formula  space group  system  method  result
rutile tin dioxide  P4_2/mnm  -  GGA-PBEsol  distance from Sn to O (the 6 nearest O) 2.07 Å; stretching force constant between Sn and O (the 6 nearest O) 7.3 eV/Å²
bixbyite In2O3  Ia-3  Sn on In's site, S6-symmetric In site, charge +1  r²SCAN  distance from Sn to O (the 6 nearest O) 2.09 Å; stretching force constant between Sn and O (the 6 nearest O) 6.5 eV/Å²
monoclinic hafnium oxide  P2_1/c  Sn_Hf center, charge -2  HSE  distance from Sn to O (the nearest O) 2.11 Å; stretching force constant between Sn and O (the nearest O) 5.8 eV/Å²; distance from Sn to O (the 2nd nearest O) 2.14 Å; stretching force constant between Sn and O (the 2nd nearest O) 4.3 eV/Å²; distance from Sn to O (the 3rd nearest O) 2.26 Å; stretching force constant between Sn and O (the 3rd nearest O) 1.7 eV/Å²
monoclinic zirconia  -  Sn_Zr center, neutral  GGA-PBEsol  distance from Sn to O (the nearest O) 2.04 Å; stretching force constant between Sn and O (the nearest O) 7.8 eV/Å²; distance from Sn to O (the 2nd nearest O) 2.06 Å; stretching force constant between Sn and O (the 2nd nearest O) 6.8 eV/Å²; distance from Sn to O (the 3rd nearest O) 2.12 Å; stretching force constant between Sn and O (the 3rd nearest O) 4.7 eV/Å²
monoclinic gallium oxide  -  Sn_Ga center, octahedral Ga site, charge +1  HSE  distance from Sn to O (the 3 nearest O) 2.02 Å; stretching force constant between Sn and O (the 3 nearest O) 11.0 eV/Å²; distance from Sn to O (the 4th nearest O) 2.07 Å; stretching force constant between Sn and O (the 4th nearest O) 8.2 eV/Å²; distance from Sn to O (the 5th to 6th nearest O) 2.10 Å; stretching force constant between Sn and O (the 5th to 6th nearest O) 6.3 eV/Å²